Simulation summary

## Ni₃Cu₂Al₃ (P1̄)
EAM (force field) results
bulk modulus: 70 GPa

## ordered SrMg₀.₅Zn₀.₅ (Fm3̄m)
DFT-PBEsol results
bulk modulus: 23 GPa

## CoCu₇Al₂ (Pm)
EAM (force field) results
bulk modulus: 90 GPa

## PdWP₂ (P6₃/mmc)
PET-OMat-S (machine-learned potential) results
bulk modulus: 166 GPa

## Ba₂CaPbSe₄ (P2/m)
DFT-PBEsol results
bulk modulus: 46 GPa

## FeSi₂ (iron disilicide) (P4₂/mnm)
PET-OMat-S (machine-learned potential) results
bulk modulus: 133 GPa
expt.: FeSi2 (Cmce): bulk modulus = 243.5 GPa

## Na₃H₂I (Immm)
DFT-PBEsol results
bulk modulus: 20 GPa

## La2Ag2SiSn (P3m1)
PET-OMAD-S (machine-learned potential) results
bulk modulus: 73 GPa

## CuSbTe (Pnma)
PET-OMat-S (machine-learned potential) results
bulk modulus: 44 GPa

## PdAu₂Sn₃ (R3̄c)
DFT-PBEsol results
bulk modulus: 100 GPa

## Sr₂Ag₃ZnAl₄ (P4̄m2)
DFT-HSE06 results
bulk modulus: 58 GPa

## ordered Na₀.₂₅Li₀.₇₅BC (P6̄m2)
GAM results
bulk modulus: 144 GPa

## Sr₂CaPbS₄ (P2/m)
PET-OMat-S (machine-learned potential) results
bulk modulus: 51 GPa

## NiPd₇Al₈ (R3)
MACE-MPA-0 (machine-learned potential) results
bulk modulus: 140 GPa

## ScFe₂Pt₉ (P4/mmm)
DFT-PBEsol results
remark: not the ground state
bulk modulus: 247 GPa

## ordered BaPdSe₀.₅S₁.₅ (Pm)
DFT-r2SCAN results
bulk modulus: 43 GPa

## Au₂In₂BiSb (P4̄m2)
DFT-PBEsol results
bulk modulus: 76 GPa

## Sc₂AgGa (P4/mmm)
PET-OMAD-S (machine-learned potential) results
bulk modulus: 82 GPa

## Ti₇Cu₃Al₄ (P4mm)
MACE-MPA-0 (machine-learned potential) results
bulk modulus: 124 GPa

## Li2Al2SeS3 (C2)
PET-MAD-S 1.6 (machine-learned potential) results
bulk modulus: 45 GPa

## ordered Ba₀.₅Sr₀.₅Po (P4/mmm)
PBEsol+D3 results
bulk modulus: 35 GPa

## RbTlIn₂I₄ (P2/m)
DFT-PBEsol results
bulk modulus: 16 GPa

## Ta₃Nb₄ (I4/mmm)
DFT-PBEsol results
bulk modulus: 193 GPa

## Ag2In2S3O (Pm)
SevenNet-l3i5 (machine-learned potential) results
bulk modulus: 35 GPa

## Sc₂Mn₂CoAl (C2/m)
PET-OMat-S (machine-learned potential) results
bulk modulus: 97 GPa

## ordered Zr₀.₅Ti₀.₅Pd (P4/mmm)
DFT-PBEsol results
bulk modulus: 156 GPa

## Cs₂CaZn₂SeS₃ (Cm)
DFT-HSE06 results
bulk modulus: 29 GPa

## SrZrPt₂ (P4/mmm)
PET-MAD-S 1.6 (machine-learned potential) results
bulk modulus: 89 GPa

## CuBiO₂ (C2/m)
DFT-PBEsol results
bulk modulus: 63 GPa

## Sc₆PtSe₂ (P6̄2m)
DFT-PBEsol results
bulk modulus: 88 GPa

## Ta₅Co (Cmmm)
PET-OMat-S (machine-learned potential) results
bulk modulus: 191 GPa

## Ta₄Nb₂Mo (Cmmm)
DFT-HSE06 results
bulk modulus: 205 GPa